First-principles data

HSE06 (partly with r²SCAN force constants) + T-matrix and Boltzmann transport gives a gold substitutional in diamond cubic silicon (charge -1, no free-carrier scattering, 1e20 defects/cm³) (remark: the same calculation in r2SCAN missed its lab check on dopants that give free carriers; rough, as its electronic state depends on the k-points; the force constants are rough) a suppression of the phonon thermal conductivity at 300 K of 75 % and an additional thermal resistivity at 300 K of 17 m K/kW. r²SCAN + T-matrix and Boltzmann transport gives the arsenic interstitial in diamond (carbon) (charge +2, 1 unpaired electron, no free-carrier scattering, 1e20 defects/cm³) (remark: this method missed its lab check on dopants that give free carriers; leaves out scattering by the defect's spin or reorientation) a suppression of the phonon thermal conductivity at 300 K of 84 % and an additional thermal resistivity at 300 K of 2.2 m K/kW. HSE06 (partly with r²SCAN force constants) + T-matrix and Boltzmann transport predicts that Ca on In's site in ZnInGaO4 (space group R3m) (ordered model, charge -1, no free-carrier scattering, 1e20 defects/cm³, averaged over directions) (remark: the same calculation in r2SCAN missed its lab check on dopants that give free carriers; the defect's scattering is probably a little low; the real, disordered material conducts heat much less well; probably a little high, from the phonon mesh) has a suppression of the phonon thermal conductivity at 300 K of 7.0 % and an additional thermal resistivity at 300 K of 3.0 m K/kW. PBEsol (partly with r²SCAN force constants) + T-matrix and Boltzmann transport predicts that the sodium interstitial in 4H-silicon carbide (4H polytype, charge +1, no free-carrier scattering, 1e20 defects/cm³, averaged over directions) (remark: the same calculation in r2SCAN missed its lab check on dopants that give free carriers; the defect's scattering is probably a little low; from a small supercell, whose images affect the defect strongly) has a suppression of the phonon thermal conductivity at 300 K of 33 % and an additional thermal resistivity at 300 K of 1.2 m K/kW. HSE06 (partly with r²SCAN force constants) + T-matrix and Boltzmann transport gives a tellurium substitutional in germanium-I (charge +2, no free-carrier scattering, 1e20 defects/cm³) (remark: the same calculation in r2SCAN missed its lab check on dopants that give free carriers; from a small supercell, whose images affect the defect strongly) a suppression of the phonon thermal conductivity at 300 K of 28 % and an additional thermal resistivity at 300 K of 5.8 m K/kW. HSE06 (partly with r²SCAN force constants) + T-matrix and Boltzmann transport predicts that the copper interstitial in hexagonal gallium nitride (charge +1, no free-carrier scattering, 1e20 defects/cm³, averaged over directions) (remark: the same calculation in r2SCAN missed its lab check on dopants that give free carriers; the defect's scattering is probably a little low) has a suppression of the phonon thermal conductivity at 300 K of 53 % and an additional thermal resistivity at 300 K of 4.7 m K/kW. r²SCAN + T-matrix and Boltzmann transport gives Ba on Al's site in alpha-Al2O3 (space group R-3c) (charge -1, Ba relaxed off the site, no free-carrier scattering, 1e20 defects/cm³, averaged over directions) (remark: this method missed its lab check on dopants that give free carriers; the defect's scattering is probably a little low) a suppression of the phonon thermal conductivity at 300 K of 35 % and an additional thermal resistivity at 300 K of 13 m K/kW. r²SCAN + T-matrix and Boltzmann transport gives silver on the magnesium site in magnesium oxide (space group Fm-3m, #225) (charge -1, no free-carrier scattering, 1e20 defects/cm³) (remark: this method missed its lab check on dopants that give free carriers; the defect's scattering is probably a little low) a suppression of the phonon thermal conductivity at 300 K of 26 % and an additional thermal resistivity at 300 K of 6.6 m K/kW. HSE06 (partly with r²SCAN force constants) + T-matrix and Boltzmann transport predicts that fluorine on the arsenic site in zinc blende indium arsenide (charge +2, F relaxed off the site, no free-carrier scattering, 1e20 defects/cm³) (remark: the same calculation in r2SCAN missed its lab check on dopants that give free carriers; the defect's scattering is probably a little low) has a suppression of the phonon thermal conductivity at 300 K of 66 % and an additional thermal resistivity at 300 K of 73 m K/kW. PBEsol (partly with r²SCAN force constants) + T-matrix and Boltzmann transport gives interstitial Li in zinc-blende GaAs (space group F-43m) (charge +1, no free-carrier scattering, 1e20 defects/cm³) (remark: the same calculation in r2SCAN missed its lab check on dopants that give free carriers; the defect's scattering is probably a little low) a suppression of the phonon thermal conductivity at 300 K of 14 % and an additional thermal resistivity at 300 K of 4.7 m K/kW. r²SCAN + T-matrix and Boltzmann transport predicts that chromium on the silicon site in zinc blende Ge0.5Si0.5 (ordered model, neutral, 2 unpaired electrons, 1e20 defects/cm³) (remark: this method missed its lab check; leaves out scattering by the defect's spin or reorientation; the real, disordered material conducts heat much less well) has a suppression of the phonon thermal conductivity at 300 K of 61 % and an additional thermal resistivity at 300 K of 12 m K/kW. HSE06 (partly with r²SCAN force constants) + T-matrix and Boltzmann transport predicts that titanium on the hafnium site in baddeleyite-type hafnium oxide (neutral, 1e20 defects/cm³, averaged over directions) (remark: the same calculation in r2SCAN missed its lab check; the host's anharmonic force constants fit less well than usual) has a suppression of the phonon thermal conductivity at 300 K of 7.4 % and an additional thermal resistivity at 300 K of 6.2 m K/kW. HSE06 (partly with r²SCAN force constants) + T-matrix and Boltzmann transport gives sulfur on the nitrogen site in wurtzite aluminum nitride (charge +1, no free-carrier scattering, 1e20 defects/cm³, averaged over directions) (remark: the same calculation in r2SCAN missed its lab check on dopants that give free carriers; the defect's scattering is probably a little low) a suppression of the phonon thermal conductivity at 300 K of 43 % and an additional thermal resistivity at 300 K of 2.3 m K/kW. PBEsol (partly with r²SCAN force constants) + T-matrix and Boltzmann transport gives lanthanum on the zinc site in wurtzite zinc oxide (space group P63mc, #186) (charge +1, no free-carrier scattering, 1e20 defects/cm³, averaged over directions) (remark: the same calculation in r2SCAN missed its lab check on dopants that give free carriers; the defect's scattering is probably a little low) a suppression of the phonon thermal conductivity at 300 K of 45 % and an additional thermal resistivity at 300 K of 18 m K/kW. HSE06 (partly with r²SCAN force constants) + T-matrix and Boltzmann transport gives the nickel interstitial in c-boron nitride (charge +2, 2 unpaired electrons, no free-carrier scattering, 1e20 defects/cm³) (remark: the same calculation in r2SCAN missed its lab check on dopants that give free carriers; the defect's scattering is probably a little low; leaves out scattering by the defect's spin or reorientation) a suppression of the phonon thermal conductivity at 300 K of 70 % and an additional thermal resistivity at 300 K of 2.5 m K/kW. r²SCAN + T-matrix and Boltzmann transport gives germanium on the gallium site in alpha-gallium oxide (charge +1, no free-carrier scattering, 1e20 defects/cm³, averaged over directions) (remark: this method missed its lab check on dopants that give free carriers; the defect's scattering is probably a little low) a suppression of the phonon thermal conductivity at 300 K of 1.7 % and an additional thermal resistivity at 300 K of 1.1 m K/kW. HSE06 (partly with r²SCAN force constants) + T-matrix and Boltzmann transport predicts that titanium on the boron site in zinc blende boron arsenide (neutral, 1 unpaired electron, Ti relaxed off the site, like an interstitial beside a vacancy, 1e20 defects/cm³) (remark: the same calculation in r2SCAN missed its lab check; leaves out scattering by the defect's spin or reorientation; rough, as its electronic state depends on the k-points) has a suppression of the phonon thermal conductivity at 300 K of 95 % and an additional thermal resistivity at 300 K of 11 m K/kW. PBEsol (partly with r²SCAN force constants) + T-matrix and Boltzmann transport gives Cu on Ga's site in zinc-blende GaP (space group F-43m) (charge -2, no free-carrier scattering, 1e20 defects/cm³) (remark: the same calculation in r2SCAN missed its lab check on dopants that give free carriers; the defect's scattering is probably a little low; the change in the bonds probably reaches beyond the atoms calculated) a suppression of the phonon thermal conductivity at 300 K of 20 % and an additional thermal resistivity at 300 K of 2.6 m K/kW. PBEsol (partly with r²SCAN force constants) + T-matrix and Boltzmann transport gives P on N's site in beta-Si3N4 (space group P63/m) (6h N site, neutral, P relaxed off the site, 1e20 defects/cm³, averaged over directions) (remark: the same calculation in r2SCAN missed its lab check; may not be converged in the phonon mesh; this method makes the pure crystal's conductivity far too high; a defect's relative effect may be much too large) a suppression of the phonon thermal conductivity at 300 K of 48 %. HSE06 (partly with r²SCAN force constants) + T-matrix and Boltzmann transport predicts that vanadium on the aluminum site in zinc blende aluminum arsenide (neutral, 2 unpaired electrons, 1e20 defects/cm³) (remark: the same calculation in r2SCAN missed its lab check; leaves out scattering by the defect's spin or reorientation) has a suppression of the phonon thermal conductivity at 300 K of 44 % and an additional thermal resistivity at 300 K of 7.8 m K/kW. PBEsol (partly with r²SCAN force constants) + T-matrix and Boltzmann transport gives copper on the indium site in bixbyite indium oxide (space group Ia-3, #206) (S6-symmetric In site, charge +2, no free-carrier scattering, 1e20 defects/cm³) (remark: the same calculation in r2SCAN missed its lab check on dopants that give free carriers; the defect's scattering is probably a little low; sensitive to a small gap between the defect's levels) a suppression of the phonon thermal conductivity at 300 K of 9.9 % and an additional thermal resistivity at 300 K of 8.6 m K/kW.